Calculations on a neutral Sn-on-Se antisite (next to 6 Pb) in Pb3SnSe2Te2 in R3m (32-atom cell, from the pure elements) with LAK (remark: doubtful: it includes the strain energy of another functional's geometry) yield a formation energy E_f of 3.09 eV.

With rev-vdW-DF2, we obtain for orthorhombic WSSe in Pnnm, No. 58 a formation energy from the elements of -0.76 eV/atom.

With DFT-r2SCAN, we obtain for the tetragonal CoPtCu(1 1 0) surface in P4mm, No. 99 (7.6 Å film) a magnetic moment per atom of 0.71 μB per atom.

With SG4, we obtain for triclinic La₈CuSn₂ in P-1, No. 2 (remark: doubtful: it includes the strain energy of another functional's geometry) a formation energy from the elements of -0.37 eV/atom.

With BLYP, we obtain for Cr2Co5Ir in I4/mmm a mean density of states in a window of roughly ±0.4 eV centred on EF of 1.676 states/eV per atom, a spin polarization P close to the Fermi level of 4.95 % and a highest spin moment of any atom of 0.497 μB.

With DFT-r2SCAN, we obtain for germanium on the silicon site in orthorhombic ScPdSi in Pnma, No. 62 (1 in 8) a lattice constant a of 6.580 angstrom, a length of lattice vector b of 4.064 angstrom, a lattice parameter c of 7.453 angstrom, a ⟨dNN⟩ (dopant site, 9-fold coordination) of 2.730 angstrom and a relative change in volume per atom of 0.578 %.

Calculations on a neutral indium-site vacancy (site 1 of 4) in monoclinic ZnIn₅Te₈ in C2, No. 5 (28-atom cell, from the pure elements) with DFT-PBEsol yield a formation energy E_f of 0.51 eV.

Calculations on the neutral oxygen interstitial in orthorhombic Sr₃Pd in Cmcm, No. 63 (24-atom cell) with DFT-PBEsol yield a mean density of states in a window of roughly ±0.4 eV centred on EF of 0.611 states/eV per atom.

Calculations on tetragonal YTaGe in P4/nmm, No. 129 with rev-vdW-DF2 yield a mean density of states in a window of roughly ±0.4 eV centred on EF of 0.751 states/eV per atom.

Calculations on trigonal Rb₃K₃Cd₆As₅P in P31m, No. 157 with DFT-HSE06 yield a calculated VBM–CBM gap of 0.53 eV.

Calculations on gallium on the niobium site in orthorhombic potassium niobium oxide (1 in 6) with optPBE-vdW yield a total magnetization of the cell of 1.948 μB and a highest spin moment of any atom of 0.166 μB.

With DFT-r2SCAN, we obtain for the (110) surface of Cs2GeBr6 in Fm-3m (3.8 Å film) an E_vac − E_CBM of 4.65 eV.

Calculations on orthorhombic Sr₂Au₄InSn₃ in C222, No. 21 with mBEEF yield a mean density of states in a window of roughly ±0.4 eV centred on EF of 0.392 states/eV per atom.

With HSE06+D3, we obtain for Sc2Sb2S3Te3 in Pm a density of 4.912 g/cm3, an average nearest-neighbour interatomic distance of 2.674 angstrom, a lattice constant a of 6.910 angstrom, a length of lattice vector b of 3.938 angstrom, a lattice parameter c of 10.42 angstrom and an angle β between the conventional lattice vectors a and c of 104.4 deg.

Calculations on the (10-10) surface of Sc3RhAl3Si2 in P-62m (5.7 Å film) with r²SCAN+rVV10 yield a vacuum work function of 3.64 eV.

With DFT-r2SCAN, we obtain for a neutral Ag vacancy (site 3 of 3) in Pt7Ag5 in C2/m (36-atom cell) an average outward relaxation of the first-neighbor shell around the defect of -0.052 angstrom and a maximum host-atom displacement Δr_max of 0.123 angstrom.

With DFT-r2SCAN, we obtain for orthorhombic TiTaNi₂AlSi₃ in Pmm2, No. 25 a mean interatomic distance between silicon and its 12 nearest neighbouring atoms of 2.720 angstrom.

With PBEsol+D3(BJ), we obtain for the tetragonal ordered InP₀.₅As₀.₅(1 1 0) surface in P4/mmm, No. 123 (11.1 Å film) a vacuum work function of 4.68 eV.

Calculations on neutral zinc on the magnesium site (site 1 of 3) in tetragonal Mg₅ZnO₆ in P4/mmm, No. 123 (48-atom cell, from the pure elements) with DFT (LDA) (remark: doubtful: it includes the strain energy of another functional's geometry) yield a formation energy E_f of 2.96 eV.

With r²SCAN+rVV10, we obtain for triclinic InClBr₂ in P1, No. 1 a volume per atom of 29.6 Å3/atom.

Calculations on L12 TaCo₃ with DFT (LDA) yield a mean density of states in a window of roughly ±0.4 eV centred on EF of 1.128 states/eV per atom.

With rSCAN, we obtain for a sheet of NbPtSeSTe2 a mean density of states in a window of roughly ±0.4 eV centred on EF of 0.483 states/eV per atom.

Calculations on the tetragonal Mg₄CuZn(1 0 0) surface in I422, No. 97 (9.8 Å film) with DFT-HSE06 (remark: doubtful) yield a mean density of states in a window of roughly ±0.2 eV centred on EF of 0.420 states/eV per atom.

With WC, we obtain for Cu substituting for Hg (next to 4 Te) in Hg2ZnSTe2 in P3m1 (1 in 8) (remark: doubtful: the moment doesn't fit the electron count, so bands are partly filled on this k-mesh) a total magnetization of the cell of 0.633 μB and a highest spin moment of any atom of 0.085 μB.

With SG4, we obtain for lithium on the silver site in hexagonal AgIn in P6/mmm, No. 191 (1 in 18) a mean density of states in a window of roughly ±0.4 eV centred on EF of 0.364 states/eV per atom.

Calculations on a 2D slab of orthorhombic GaAlSe₃ in Cmc2₁, No. 36 (2 layers) with HSE06+D3 yield a cleavage energy of 0.23 J/m^2.

With DFT-r2SCAN, we obtain for monoclinic NiNb₂S₄Se₂ in C2/m, No. 12 a mean density of states in a window of roughly ±0.4 eV centred on EF of 0.162 states/eV per atom.

Calculations on monoclinic Sr₃In₄Ge₂ in C2/m, No. 12 with DFT-PBEsol yield a volume per atom of 27.5 Å3/atom.

Calculations on neutral niobium on the gold site in tetragonal Nb₂VAu₂ in I4/mmm, No. 139 (25-atom cell, from the pure elements) with r²SCAN+SOC (remark: doubtful: it includes the strain energy of another functional's geometry) yield a formation energy E_f of 1.03 eV.

With DFT-PBEsol, we obtain for Ge substituting for Al in NbPd2Al in P4/mmm (1 in 8) (remark: doubtful: the average over energy may be far from the value at the Fermi level itself, and can even change the other way) a mean density of states in a window of roughly ±0.4 eV centred on EF of 0.620 states/eV per atom.

Calculations on aluminum on the zinc site (site 3 of 4) in orthorhombic ordered ZnS₀.₅Se₀.₅ in Pmc2₁, No. 26 (1 in 16) with DFT-HSE06 (remark: doubtful: it includes the strain energy of another functional's geometry) yield a substitutional energy of 1.41 eV.

With optB88-vdW, we obtain for MAX-phase Ti₂AlN a mean density of states in a window of roughly ±0.4 eV centred on EF of 0.449 states/eV per atom.